Calculated properties

According to r2SCAN+rVV10//rev-vdW-DF2, splitting of chemisorbed NbCl2 into adsorbed NbCl and a chlorine adatom on Si-terminated NbSi2(10-12) (remark: this method puts whole depositions too far uphill; the surface itself rearranges) has a ΔE_r (each adsorbed species calculated separately) of -0.27 eV. According to ωB97M-V//r2SCAN+rVV10, the reaction [C4H9S]* + HfI4 → I* + [C4H9S]HfI3 at a full inhibitor layer of butanethiol (bound by BuSH + OH* → C4H9S* + H2O; 3.3 per nm²) on a-HfO2 with a surface OH coverage of 6.7 per nm² (slab cell with a surface area of 1.19 nm²) (remark: not checked against measurements; in the adsorbed product the ligand only bridges to the surface; one patch of a glass that a learned potential made) has an energy of the adsorbed products relative to the separated reactants of -1.25 eV. According to r2SCAN+rVV10//rev-vdW-DF2, the reaction Hf(N(CH3)2)(NH3)* → Hf(HN(CH3)2)(NH2)* on Hf/N-terminated HfN(100) (remark: this method puts whole depositions too far uphill; the program warned about an electronic state) has a ΔE_r (each adsorbed species calculated separately) of -0.11 eV. At the rev-vdW-DF2//r2SCAN+rVV10 level, the reaction Be (adatom) + In (top layer) → Be (top layer) + In (adatom) (an adatom's exchange into the top layer) on clean (110) face of InP (lateral cell area of 1.47 nm²) (remark: not checked against measurements) shows an energy change of the reaction of -1.43 eV. According to optB88-vdW//rev-vdW-DF2, the reaction Ta(HN(CH3)2)(N(CH3)2)N* → Ta(N(CH3)2)N* + HN(CH3)2* on N-terminated ε-TaN(10-11) (remark: this method puts whole depositions too far uphill) has a ΔE_r (each adsorbed species calculated separately) of -0.05 eV. According to r2SCAN+rVV10//rev-vdW-DF2, the reaction Ru(CH2CHCHCH2)(PhEt)* + O* → Ru(PhEt)* + CH2CHCHCH2O* on Ru(10-15) (PhEt: ethylbenzene) (remark: this method puts whole depositions too far uphill) has a ΔE_r (each adsorbed species calculated separately) of -0.86 eV. At the optB88-vdW//rev-vdW-DF2 level, the decomposition of adsorbed SiClI2 to adsorbed SiI2 and adsorbed Cl on the silicon-terminated (10-11) face of hexagonal MoSi2 (remark: not checked against measurements; the surface itself rearranges) shows a ΔE_r (each adsorbed species calculated separately) of -0.70 eV. At the RPBE//r2SCAN+rVV10 level, the reaction OctSH → C8H17S* + H* (by S-H scission; OctSH = 1-octanethiol) on Cu(111) (clean surface) (slab cell with a surface area of 1.48 nm²) (remark: not checked against measurements) shows a reaction energy with the products still adsorbed and the surface annealed, referenced to the separated reactants of 0.14 eV. At the RPBE//rev-vdW-DF2 level, CH2OH(ads) → CH2(ads) + OH(ads) on Mo(321) (remark: not checked against measurements) shows a ΔE_r (each adsorbed species calculated separately) of -1.67 eV. At the r2SCAN+rVV10 level, the reaction SiH2I2 → SiH2I* + I* at a full inhibitor layer of aniline (bound by aniline → C6H6N* + ½ H2; 4.5 per nm²) on TiN(100) (clean surface) (slab cell with a surface area of 1.78 nm²) (remark: not checked against measurements) shows an energy of the adsorbed products relative to the separated reactants of 0.42 eV. At the HSE06-D3(BJ)//r2SCAN+rVV10 level, the reaction Mo(CO)6 → Mo(CO)5* + CO on OH-terminated 4H-SiC(0001) (one OH per surface Si atom) (slab cell with a surface area of 0.98 nm²) (remark: not checked against measurements; on the hexagonally stacked one of this polytype's two terraces) shows an energy of the adsorbed products relative to the separated reactants of 0.44 eV, a reaction energy from the separated reactants to the separated products of 0.60 eV and an E_des of the gaseous product of 0.16 eV. At the rev-vdW-DF2//r2SCAN+rVV10 level, the reaction Hf(NMe2)4 → C8H23HfN4* + H* (by C-H scission; Hf(NMe2)4 = tetrakis(dimethylamido)hafnium) at a full inhibitor layer of CF3COOH (bound by CF3COOH → C2OF3* + O* + ½ H2; 3.4 per nm²), less one molecule per cell, on W(110) (clean surface) (slab cell with a surface area of 1.48 nm²) (remark: not checked against measurements; a product has no bond to the surface, and might desorb) shows an energy of the adsorbed products relative to the separated reactants of -1.63 eV.